| Formula | Space group | Case | Functional | Remark | Result |
|---|---|---|---|---|---|
| hexagonal hafnium diboride | - | - | r2SCAN, from the Fermi surface | - | direction-averaged plasma frequency 4.86 eV |
| Cu₂MgGeTe₄ | I4̄2m | temperature: 300 | Boltzmann equation in PET-MAD, on a structure that the potential relaxed and DFT didn't | - | average lattice thermal conductivity at room temperature from the Boltzmann transport equation with a machine-learned potential 7.88 W m⁻¹ K⁻¹; lattice thermal conductivity (LTC) along the highest-LTC direction, MLFF-based BTE, 300 K 8.12 W m⁻¹ K⁻¹; phonon thermal conductivity κph in the direction where it is lowest, from the Boltzmann equation with an ML potential at room temperature 7.40 W m⁻¹ K⁻¹; highest-to-lowest directional ratio of lattice thermal conductivity κl at room temperature obtained by solving the BTE with a machine learning potential (MLP) 1.10; isotropic average of κl at room temperature in the absence of isotopic disorder (MLFF-based Boltzmann transport calculation) 8.07 W m⁻¹ K⁻¹; average phonon linewidth-to-frequency ratio at room temperature from the Boltzmann transport equation with a machine-learned interatomic potential 1.16 % |
| Ba₃Ru₂TaO₉ | P6₃/mmc | - | r²SCAN | - | volume 13.5 Å³/atom |
| Ca₂Ni₃O₈ | C2/m | - | r2SCAN, quasi-harmonic to first order | - | mean linear thermal expansion coefficient at room temperature from r2SCAN 6.17 10⁻⁶/K; mean linear CTE (300–1000 K, r2SCAN) 7.9 10⁻⁶/K; r2SCAN-calculated mean Grüneisen constant at room temperature 0.98; r2SCAN thermal pressure coefficient at room temperature 2.62 MPa/K |
| Y₁₀Sn₃Te₃ | P6̄2m | - | r2SCAN, for the best-conducting or the mean polarisation | above a zero of ε1 at 0.88 eV that is too damped to count | first plasmon energy Ep (best-conducting or mean polarisation) 14.62 eV |
| SbSiTe₃ | R3̄ | temperature: 300, bands: hse06, carriers: holes, doping: 19 | strained cells' levels (r2SCAN, without spin-orbit coupling) | - | DP constant for holes 3.2 eV |
| Ag2CuAsSe4 | I-4 | - | r²SCAN | - | formation enthalpy -0.14 eV/atom |
| Nb₃Se₂ | I4/mmm | - | vdW-DF3-opt2 | - | density 7.49 g cm⁻³; ΔE vs. competing phases 26 meV/atom; density of states at the Fermi energy 0.40 per eV per atom |